{"compound": "interstitial Al in phosphosilicate glass, one P to every eight Si", "system": "in charge state +2, EF = (E_VBM + E_CBM)/2, averaged over the most favourable site per cell", "method": "DFT (r2SCAN)", "remark": "not checked against measurements; the glass is a bond-switching model; charge or spin leaves the guest in some cells", "solution energy with respect to elemental bulk Al [eV]": 0.92, "E_sol (ref. free Al atom) [eV]": -2.66}
{"compound": "bixbyite indium(III) oxide", "space_group": "Ia-3, no. 206", "system": "Ge_In, q = +1, In site (6 × O, 2.18 Å)", "method": "DFT (r2SCAN)", "remark": "such values missed their lab check", "initial-state contribution to the O 1s XPS binding-energy shift from the pristine crystal, averaged over 6 atoms 2.0 Å from the defect centre [eV]": 0.58, "initial-state contribution to the O 1s XPS binding-energy shift from the pristine crystal, averaged over 2 atoms 4.1 Å from the defect centre [eV]": 0.44}
{"compound": "methylated amorphous SiO2 with 2.8 × 10¹⁴ Si-CH3/cm² and 1.4 × 10¹⁴ OH/cm² (SiOCH model)", "system": "reaction Ru(dmbd)(CO)3 → Ru(dmbd)(CO)2* + CO (Ru(dmbd)(CO)3 = tricarbonyl(2,3-dimethylbutadiene)ruthenium) at a full inhibitor layer of bis(dimethylamino)dimethylsilane (bound by SiMe2(NMe2)2 + H* → SiC4H12N* + C2H7N; 0.7 per nm²), lateral cell area: 1.45 nm²", "method": "optB88-vdW//r2SCAN+rVV10", "remark": "not checked against measurements; a spectator ligand has slipped on or left its metal; one patch of a glass that a learned potential made; the slab may have a lower form", "ΔE_rxn (separated reactants → separated products) [eV]": 2.06}
{"compound": "gaseous WOCl4(NCMe)", "system": "name: (acetonitrile)tetrachlorooxotungsten", "method": "B2GP-PLYP-D3(BJ)//ωB97X-D3(BJ)", "remark": "not checked against measurements", "ionisation energy (vertical) [eV]": 10.32, "adiabatic ionisation potential (AIP) [eV]": 9.48, "VEA [eV]": 2.62, "adiabatic electron affinity (AEA) with the anion as a loose complex of fragments [eV]": 3.18, "vertical photodetachment energy of the anion (loosely associated fragments) [eV]": 4.06}